Simulation summary

* Zn3Se2Te (C222), neutral Zn vacancy (V_Zn) (next to 3 Se and 1 Te), relative to the pure elements, supercell of 24 atoms: PET-OMat-S (machine-learned potential) defect formation energy 2.69 eV